{"compound": "Si(100)-(2×1) with one OH and one H coadsorbed on each dimer in a non-alternating arrangement along the row", "system": "Al atom (bonded to H and 2 C, and to O of the surface) of intact adsorbed AlHMe2, adsorbate coverage of 0.85 per nm²", "method": "PBEsol ΔSCF on r2SCAN+rVV10 geometries", "remark": "not checked against measurements", "core-level Al 2p3/2 binding-energy shift (relative to Al bonded to H and 2 C in gaseous AlHMe2) [eV]": -2.74}
{"compound": "amorphous SiO2 with 4.1 Si-CH3 groups/nm²", "system": "C atom (in C7H6O; bonded to H, O and C, and to C of the surface) of reacted benzaldehyde (turned into C8H9O (with CH3 from the slab, on Si)), adsorbate coverage of 0.69 per nm²", "method": "r2SCAN ΔSCF on r2SCAN+rVV10 geometries", "remark": "not checked against measurements; one small patch, and a learned potential made the glass; other products may be lower", "core-level C 1s binding-energy shift (relative to C bonded to H, O and C in gaseous benzaldehyde) [eV]": -1.87, "initial-state part of the C 1s shift (relative to C bonded to H, O and C in gaseous benzaldehyde) [eV]": -0.84, "final-state (screening) part of the C 1s shift (relative to C bonded to H, O and C in gaseous benzaldehyde) [eV]": -1.03}
{"compound": "an adlayer of atomic I on Rh(111)", "system": "1.01 nm² cell", "method": "rev-vdW-DF2", "mean formation energy per adsorbate (1.0 per nm², against I2(g)) [eV]": -2.28, "mean formation energy per adsorbate (2.0 per nm², against I2(g)) [eV]": -2.26, "mean formation energy per adsorbate (3.0 per nm², against I2(g)) [eV]": -2.24, "mean formation energy per adsorbate (4.0 per nm², against I2(g)) [eV]": -2.23, "mean formation energy per adsorbate (5.0 per nm², against I2(g)) [eV]": -2.11, "mean formation energy per adsorbate (6.0 per nm², against I2(g)) [eV]": -1.96}
{"compound": "gas-phase reaction MnI → Mn + I", "method": "a collision-limit estimate on CCSD(T)//PBE0-D3(BJ)", "remark": "not checked against measurements", "log10 of an upper bound on the high-pressure rate constant in s⁻¹ (200 °C)": -9.1, "log10 of an upper bound on the high-pressure rate constant in s⁻¹ (300 °C)": -5.0, "log10 of an upper bound on the high-pressure rate constant in s⁻¹ (400 °C)": -2.2}